DFT results

At the RPBE level, boron solute at the Σ3[11̄0](112) symmetrical tilt grain boundary in body-centered cubic tungsten (1 solute atom per 0.74 nm²) (remark: the same calculation in r2SCAN missed its lab check) shows a minimum segregation energy over all sites, relative to an interstitial site in bulk W (negative if bound) of -1.54 eV.